Simulation summary

GGA-PBEsol run on CuAg₇ intermetallic (No. 139) finished: ΔEf = 0.0 eV/atom
GGA-PBEsol run on NaCl-type plutonium bismuthide (remark: doubtful) finished: ΔEf = -0.4 eV/atom; vs experiment: formation enthalpy -117 kJ/mol (298 K)
r²SCAN run on gallium iron tantalum oxide (GaFeTa₂O₈) (No. 8) finished: ΔEf = -2.6 eV/atom
r²SCAN run on NiGaSe2 (Amm2) finished: ΔEf = -0.4 eV/atom
PET-OMat-S (machine-learned potential) run on TaNbW₂Co₈ intermetallic (No. 156) finished: ΔEf = -0.1 eV/atom
PET-OMat-S (machine-learned potential) run on Hf₂Ru₃Ni₄ intermetallic (No. 12) finished: ΔEf = -0.3 eV/atom
r²SCAN run on RbMgLiTe2 (I-4m2) finished: ΔEf = -1.2 eV/atom
optB88-vdW run on Mo2WTe6 (C2/m) (remark: doubtful: it includes the strain energy of another functional's geometry) finished: ΔEf = 0.0 eV/atom
BLYP run on Hf₈Ru₃Pd intermetallic (No. 123) (remark: doubtful: it includes the strain energy of another functional's geometry) finished: ΔEf = -0.5 eV/atom
GGA-PBEsol run on Sr2Au6Ge (Fm-3m) finished: ΔEf = -0.5 eV/atom
r²SCAN-L run on Zn₃PdGa₂Al₃ intermetallic (No. 189) finished: ΔEf = -0.1 eV/atom
HSE run on Cu₃In intermetallic (No. 225) finished: ΔEf = 0.0 eV/atom